| formula | symmetry | system | method | remark | result |
|---|---|---|---|---|---|
| Cu5Pt2NiCo4 | No. 25 | - | PET-OMat-S (machine-learned potential) | - | ΔHf 0.04 eV per atom |
| WSSe | Cm | neutral W vacancy (next to 1 S and 5 Se), 24-atom cell, from the pure elements | PBE+D3(BJ) | - | E_f 4.78 eV |
| tetragonal LaC2 | No. 139 | - | r²SCAN | - | mean density of states in a window of roughly ±0.2 eV centred on EF 0.321 states/eV per atom; mean carrier speed at the Fermi energy 7.559 10⁵ m/s |
| Pb6Sn2Se5Te3 | No. 6 | - | GGA-PBE | doubtful: it includes the strain energy of another functional's geometry | ΔHf -0.46 eV per atom |
| Sn5SiGe6 | P3m1 | - | GFN1-xTB (tight binding) | - | bulk modulus K 61 GPa |
| CrTiC2 | No. 166 | - | MACE-MPA-0 (machine-learned potential) | - | minimum optical phonon frequency ω_min at the Γ point (imaginary modes negative) 151.2 cm^-1 |
| InGaPAs | Pmn21 | (100) surface, 4.1 Å film | HSE06@PBE | - | calculated smallest direct gap 2.437 eV |
| CoRuSi2 (100) | No. 4 | slab thickness = 9.1 Å | DFT-LDA | doubtful: it includes the strain energy of another functional's geometry | surface energy 2.77 J/m² |
| SnTiS2TeSe | - | freestanding sheet | GGA-PBE | - | mean density of states in a window of roughly ±0.4 eV centred on EF 0.332 states/eV per atom; ΔE_mix vs. isostructural 2D TiSnS2Se2 and 2D TiSnS2Te2 -0.276 meV atom⁻¹ |
| Pt3ZrSi4 | No. 6 | neutral vacancy on the Pt sublattice (VPt) (site 1 of 3), 32 atoms per supercell | r2SCAN+D3(BJ) | - | mean density of states in a window of roughly ±0.4 eV centred on EF 0.346 states/eV per atom |
| ZnCdSe2 | No. 115 | neutral Cd antisite on the Zn site (CdZn), referenced to the elemental phases, 32 atoms per supercell, biaxial ε∥ = +3% in (001) | WC | doubtful: it includes the strain energy of another functional's geometry | E_f 0.04 eV |
| Al2O3 | - | (0001)-oriented film, around 13 Å in thickness | HSE06@PBE | - | CBM depth below vacuum 1.33 eV |
| Sn2SSe3 | Pm | sheet, 2 layers | r2SCAN+rVV10 | doubtful | electron band mass 0.32 mₑ |
| PdBiSb | P-1 | - | AM05 | - | volume per atom 24.0 Å3/atom |
| Sn2GeSiO8 | Imm2 | Sb substituting for Sn (site 1 of 2), 1 in 8 | vdW-DF-cx | - | calculated widest band gap in the vicinity of the Fermi level 1.197 eV; calculated gap between the highest occupied and lowest unoccupied levels 0.000 eV |
| WReO6 | P4/mmm | Nb substituting for W, 1 in 4 | GGA-PBE | - | energy of substitution -0.83 eV |